Calculated properties

We ran PBEsol on Hf$_{3}$VCo$_{4}$ (P4/mmm, #123) and found that its density of states within about 0.2 eV of the Fermi energy is 1.135 states/eV per atom, its spin polarization around the Fermi energy is 7.70 %, its largest single-site spin moment (m$_{max}$) is 0.928 Bohr magnetons, its orbital magnetic moment of the most magnetic element is 0.049 Bohr magnetons, its shear modulus (VRH average) is 48.54 GPa and its Young's modulus (Voigt–Reuss–Hill average) is 132.5 GPa. We ran LDA on MgTaCo$_{4}$Ga$_{2}$ (P4/mmm, #123) (under uniaxial strain of +2.25% in the [110] direction) and found that its density of states within about 0.2 eV of the Fermi energy is 0.791 states/eV per atom and its largest single-site spin moment (m$_{max}$) is 0.000 Bohr magnetons. We ran PBEsol on rock-salt NpS (remark: doubtful: the average over energy may be far from the value at the Fermi level itself, and can even change the other way) and found that its density of states within about 0.2 eV of the Fermi energy is 2.952 states/eV per atom. When HfNbCGe (P$\bar{3}$m1, #164) (in the HfNbCSn lattice) is calculated with PBEsol, the density of states within about 0.2 eV of the Fermi energy is 0.405 states/eV per atom. We ran MS2 on TiNb$_{3}$CN$_{3}$ (P3m1, #156) (under uniaxial strain of -2.4% in the [11$\bar{2}$0] direction) and found that its density of states within about 0.2 eV of the Fermi energy is 0.399 states/eV per atom. When BaHfP$_{2}$ (P4/nmm, #129) (in the BaTiP$_{2}$ lattice) is calculated with HSE06, the density of states within about 0.2 eV of the Fermi energy is 0.053 states/eV per atom. We ran TM on Pt$_{2}$ZnPb$_{2}$ (P$\bar{3}$m1, #164) and found that its density of states within about 0.2 eV of the Fermi energy is 0.428 states/eV per atom. We ran SCAN on PtNi3Ge2 (P4mm) and found that its density of states within about 0.2 eV of the Fermi energy is 0.232 states/eV per atom. We ran PBEsol on NbCo$_{6}$Mo (P4/mmm, #123) and found that its density of states within about 0.2 eV of the Fermi energy is 1.046 states/eV per atom, its spin polarization around the Fermi energy is -14.17 % and its largest single-site spin moment (m$_{max}$) is 0.949 Bohr magnetons. When HfZr$_{7}$ (Immm, #71) ((100) plane strained biaxially by +2.4%, remaining dimensions unchanged) is calculated with PBEsol, the density of states within about 0.2 eV of the Fermi energy is 1.135 states/eV per atom, the E$_{strain}$ is 18.82 meV/atom and the average in-plane normal stress (+ tensile, − compressive) is 5.440 GPa. We ran TM on CuPt (Pmma) and found that its density of states within about 0.2 eV of the Fermi energy is 0.800 states/eV per atom. When SiSe (C2/m, #12) is calculated with r²SCAN+rVV10, the density of states within about 0.2 eV of the Fermi energy is 0.034 states/eV per atom.